Calculated properties

one F atom replacing one O atom in amorphous In-Ga-Zn oxide (In:Ga:Zn atomic ratio 2:1:3), O site originally coordinated by two Zn at 1.88 and 1.92 Å and one In at 2.04 Å by HSE06 (remark: a learned potential made the glass; not checked against measurements; one site in one model; includes a lasting rearrangement of the glass) -> Fermi level, counted upwards from the conduction band minimum, at which the ion takes two electrons and parts into a neutral O vacancy and a distant ion (charge +1) 0.73 eV
the aqueous cleavage of the Ge-O bond of Ge(OGeH3)(OH)2-OGeH3 (a cluster model of GeO2) by H3PO4, 3 further explicit waters, etchant at 1 mol/L, associative path by ωB97M-V/SMD//B3LYP-D4 (remark: this method missed its lab check) -> ΔE_el(separated reactants → reactant complex) -58.0 kJ/mol, electronic energy of TS1 (Ge–O bond formation and H transfer) relative to the separated reactants -37.7 kJ/mol, electronic energy of the first intermediate (adduct) relative to the separated reactants -48.0 kJ/mol, electronic energy of the addition intermediate Int2 relative to the separated-reactant asymptote -65.1 kJ/mol, electronic energy of the second transition state (Ge–O bond breaking) with respect to the isolated reactants -48.3 kJ/mol, electronic energy of the post-reactive complex measured from the reactants at infinite separation -62.1 kJ/mol
aqueous oxidation of the Si-H bond of Si-H on the dimer of a nine-atom cage cut from Si(100) and capped with H (a cluster model of silicon) by H2SO5, 3 extra waters included explicitly, relative to the preassociated etchant at 1 M, single-step oxidation path by LC-ωPBE-D3(BJ)/SMD//B3LYP-D4 (remark: this method missed its lab check) -> relative Gibbs energy of the pre-reactive complex (25 °C, separated reactants as zero) 21.6 kJ/mol, Gibbs energy barrier ΔG‡ from separated reactants, new Si-O and H-O bonds, cleaved Si-H and O-O bonds and H transfer, 25 °C 151.8 kJ/mol, product-complex free energy at 25 °C, referenced to the free reactants -402.4 kJ/mol
alpha-aluminum oxide, substitutional hafnium impurity at the aluminum site neighboring a substitutional nitrogen impurity at the oxygen site (HfAl–NO), most stable geometry for each charge state by DD-r²SCAN (remark: not checked against measurements) -> acceptor level (−/0) above E_v 8.61 eV, rate of change with pressure of E_T − E_V for the (0/-1) level 14 meV/GPa, pressure coefficient of the (0/-1) transition level relative to the conduction band, as depth below the CBM 37 meV/GPa
hydroxylated α-cristobalite SiO2(101) (single silanols, 4.9 OH/nm²), band of the Si-O stretch of OH bonded to Hf and Si (one mode per cell) at the reacting site before the step O-HfCl3* + H2O → O-HfCl2(OH)* + HCl (earlier: HfCl4 binds at O-H and loses Cl as HCl), 1.6 nm² per periodic cell by r²SCAN+rVV10 (remark: not checked against measurements; less sure, as it couples to atoms that were held) -> infrared band strength per cell for out-of-plane polarisation 32 km/mol
Si-for-C substitution in the near-interface region of the SiO2/4H-SiC(1-100) stack, 5.6 Å inside the 4H-SiC as measured from interface 1, site with 4 bonds to Si by HISS (remark: one site in one model; shallow levels aren't counted) -> favored charge state with the Fermi energy at the 4H-SiC VBM 2 e, equilibrium charge state at E_F = E_C in 4H-SiC 0.00 e
cubic zinc sulphide, chromium in an interstitial position (Cr_i) by HSE06 -> Cr–S nearest-neighbour bond length for charge +2 2.53 Å, Cr–S nearest-neighbour bond length for charge +1 2.40 Å
SiH3CH3* dissociating to CH3* + SiH3* on Si/Ti-terminated C54 TiSi2(131) in the a < b < c axis convention by harmonic transition-state theory on optB88-vdW//rev-vdW-DF2 (remark: the same calculation in rev-vdW-DF2 missed its lab check on barriers; a lower path, on which other bonds change too, may exist) -> decadic logarithm of the forward rate coefficient in s⁻¹ at 200 °C -0.5, decadic logarithm of the forward rate coefficient in s⁻¹ at 300 °C 1.7, decadic logarithm of the forward rate coefficient in s⁻¹ at 400 °C 3.2, log10 of the backward rate constant in site⁻¹ s⁻¹ at 300 °C and unit coverages -0.8, common logarithm of the reaction probability per molecule striking the surface from the gas at 300 °C -5.3
amorphous Ga2O3, one Kr atom by r²SCAN on r²SCAN+rVV10 geometries (remark: not checked against measurements; a learned potential made the glass; in some cells a lower path may be missing, or the barrier is only a lower bound for its path) -> median permeation activation energy E_P (5 cells, maximum along the most favorable pathway through the glass, measured from the free gas) 5.10 eV, activation energy for diffusion, from the most stable site to the top of the easiest path through the glass (median of 5 cells) 3.50 eV
second transition-state structure of Si-N bond rupture in aqueous Si(NHSiH3)(OH)2-NHSiH3 (Si₃N₄ cluster) by H3PO4 with the H3O⁺ cation, 3 further explicit waters, etchant at 1 mol/L, its parts already together, associative path; at this point: Si-N breaks by B3LYP-D4/C-PCM -> length of the Si–N bond to the leaving group 2.568 Å, unsigned wavenumber of the imaginary mode 91 cm^-1
amorphous In-Ga-Zn oxide (In:Ga:Zn = 2:3:1), O atom (bonded to 1 In and 2 Ga; 2.79 Å from the defect) at an O vacancy holding one H (charge -1; as H on metal; the missing O was bonded to 1 In, 1 Ga and 1 Zn; nearest metals In at 1.8 Å, Zn at 2.1 Å, Ga at 2.3 Å, In at 3.2 Å and In at 3.3 Å) by r²SCAN (remark: such values missed their lab check; a learned potential made the glass; it may ionize in a larger cell; metals trap two of the electrons, and in HSE06 such forms are almost never as stable as charge +1; includes a lasting rearrangement of the glass) -> C_Q(¹⁷O) 5.48 MHz, EFG tensor asymmetry 0.19
amorphous Ga-Zn oxide (Ga:Zn = 1:5), O atom (of those within 4 Å) whose 1s level changes most at an O vacancy (charge 0) by LAK with a full core hole on r²SCAN geometries (remark: such values missed their lab check; a learned potential made the glass; some sites include a lasting rearrangement of the glass) -> shift of the intensity-weighted mean energy of the oxygen K-edge absorption from the same atom's defect-free value, averaged across 28 sites 0.03 eV, shift in the center of gravity of the O K-edge absorption spectrum relative to the same atom in the defect-free structure, lowest value among 28 sites -0.28 eV, shift of the intensity-weighted mean energy of the oxygen K-edge absorption from the same atom's defect-free value, maximum over 28 sites 0.33 eV, O K-edge NEXAFS centroid shift scatter (1σ, N = 28 sites) 0.15 eV, shift in the centre of gravity of the O K-edge absorption with respect to the same atom in the absence of the defect, mean across the 8 sites with 1 Ga and 2 Zn bonded neighbours 0.10 eV, shift in the centre of gravity of the O K-edge absorption with respect to the same atom in the absence of the defect, mean across the 6 sites with 1 Ga and 3 Zn bonded neighbours -0.11 eV
alpha-gallium nitride, substitutional calcium impurity at the gallium site neighboring a substitutional magnesium impurity at the gallium site (CaGa–MgGa), charge 0, spin 1, about C1 symmetry, nucleus: Ga with 4 N at 1.92 to 1.95 Å, 1.93 Å from the atom with the most spin by HSE06 (remark: the isotropic part lacks core polarization) -> gallium-69 hyperfine parameter along the principal axis of weakest coupling -50.0 MHz, intermediate-magnitude principal value of the ⁶⁹Ga hyperfine tensor -51.4 MHz, largest-magnitude principal value of the ⁶⁹Ga hyperfine tensor -52.2 MHz
interstitial N atom diffusing along the (011) twin boundary of MnP-prototype NiSi by RPBE (remark: not checked against measurements; some host atoms leave their sites in the lowest form) -> migration barrier E_m, [100] direction 1.06 eV, migration barrier E_m, [01-1] direction 1.06 eV, migration barrier along the easiest direction, referenced to bulk 0.32 eV, migration barrier in the easiest direction minus the bulk's, plus the segregation energy -0.09 eV
initially bare MgO(100), with O replaced by 2 Cl at 5.7 per nm², recoil ejection of Mg from the surface, Mg atom 1.42 Å below the topmost atom, with 6 Mg-Cl bonds to the surface, recoil along the outward surface normal, 1.41 nm² cell, 0 K by PBEsol on r²SCAN geometries (remark: not checked against measurements) -> E_removal (neutral Mg to infinite separation, unrelaxed) 8.93 eV
the reaction Mo(PhMe)2* + O* → Mo(PhMe)* + cyclo[C(CH3)(O)CHCHCHCHCH]* on Mo(110) by harmonic transition-state theory on optB88-vdW//rev-vdW-DF2 (remark: the same calculation in rev-vdW-DF2 missed its lab check on barriers; an adsorbate's ring lies on the surface, and has nearly left its metal; the path may rise further; only an estimate, as no saddle converged) -> log10 of the backward rate constant in site⁻¹ s⁻¹ at 300 °C and unit coverages -9.7
amorphous In-Ga-Zn-O (In:Ga:Zn = 5:1:6), Ga atom (bonded to 4 O; 3.71 Å from the defect) at interstitial H (charge -1; as H on metal; nearest metals Zn at 1.6 Å, In at 2.6 Å, Zn at 2.7 Å, Ga at 3.1 Å and Zn at 3.1 Å) by r²SCAN (remark: such values missed their lab check; a learned potential made the glass; usually not the lowest form at this charge; includes a lasting rearrangement of the glass; the sign means little, as η is near 1) -> ⁷¹Ga quadrupole coupling C_Q (eQV_zz/h) 23.5 MHz, EFG tensor asymmetry 0.91
Al(CH3)2ClI* → Al(CH3)2I* + Cl* on Al/Cu-terminated θ-CuAl2(101) by harmonic transition-state theory on rev-vdW-DF2 (remark: this method missed its lab check on barriers) -> decadic logarithm of the forward rate coefficient in s⁻¹ at 200 °C 9.5, decadic logarithm of the forward rate coefficient in s⁻¹ at 300 °C 10.0, decadic logarithm of the forward rate coefficient in s⁻¹ at 400 °C 10.3
IGZO (InGaZnO4) (space group #10), substitutional hafnium impurity at the indium site neighboring fluorine in an interstitial position (Hf_In–F_i), ordered-cation cell, In site, coordination number 6 (O), d_avg = 2.19 Å, M = 1 μB (q = +1), M = 0 μB (q = 0), metastable at q = +1 by HSE06 -> ΔQ (+1/0) 6.49 amu^½ Å, peak atomic displacement for the +1/0 charge-state pair 0.53 Å
amorphous In-Ga-Zn-O (In:Ga:Zn = 2:1:2), O atom (neighbours Zn at 1.97 Å (which has 4 O), In at 2.05 Å (4 O), In at 2.17 Å (6 O), Zn at 2.44 Å (5 O); 2.22 Å from the defect) at an O vacancy (charge +2; the missing O was bonded to 2 In, 1 Ga and 1 Zn; nearest metals Zn at 2.0 Å, Ga at 2.5 Å, In at 2.6 Å, In at 2.7 Å and Ga at 2.8 Å) by HSE06 on r²SCAN geometries (remark: such values missed their lab check; a learned potential made the glass) -> C_Q(¹⁷O) -3.96 MHz, EFG tensor asymmetry 0.77
zinc-blende aluminum arsenide (space group #216), V_Al-mediated Zn_Al diffusion, path: the lowest for long-range travel, charge -4 by r²SCAN (remark: the pair may not be bound; a rival form or path lies close; not checked against measurements) -> lowest eigenvalue of the saddle-point elastic dipole tensor relative to the orientation-averaged ground state (positive for lattice expansion) -3.9 eV, intermediate principal component of the activation elastic dipole, saddle point minus orientation-averaged ground state (positive if it expands the crystal) -1.7 eV, ΔP_max, largest principal elastic dipole of the transition state after subtracting the orientation-averaged ground-state dipole (positive for dilatation of the crystal) 4.1 eV
Zn at the bcc W Σ9 (114)[1-10] symmetric tilt GB, one solute per 0.85 nm² of boundary area by r²SCAN (remark: not checked against measurements) -> E_seg^FS (substitutional site in bulk W → most stable site on either fracture surface, negative = bound) -2.57 eV
gaseous MnCp(C2H4)(CO)2, name: dicarbonyl(cyclopentadienyl)(ethylene)manganese by ωB97X-D3(BJ) -> shortest center-to-ligand Mn-C distance 1.786 Å, maximum centre-to-ligand Mn–C distance 2.166 Å, angle subtended at Mn by two C atoms 91 °, C-Mn-C2H4 angle 94 degrees, C–Mn–Cp(centroid) angle 122 °, C2H4-Mn-Cp angle 125 degrees
bare Co(0001), Cl atom (in Cl4W; bonded to W, and to 2 Co of the surface; Cl-W 2.43 Å, Cl-surface Co 2.49 to 2.55 Å) of reacted WCl6 (split into Cl4W (on Co) and 2 × Cl (on Co)), coverage 1.19 per nm² by RPBE ΔSCF on r²SCAN+rVV10 geometries (remark: not checked against measurements; other products may be lower) -> Cl 2p3/2 BE shift (after adding the work function of the surface without adsorbates, reference: Cl attached to W in WCl6 vapor) -1.71 eV